Simulation summary

formula  system  method  remark  A_iso(⁹³Nb) [MHz]
m-hafnium dioxide  strontium–niobium complex (Sr_Hf–Nb_Hf), charge -2, spin 1/2, about C1 symmetry, nucleus: Nb with 7 O at 1.93 to 2.32 Å, part of the defect and with the most spin  HSE06  transition-metal guests' couplings missed their lab check; much of the isotropic part may be the PAW potential's error; the PAW potential put a test molecule's isotropic part far off; the orbital term is left out, and may be large  -264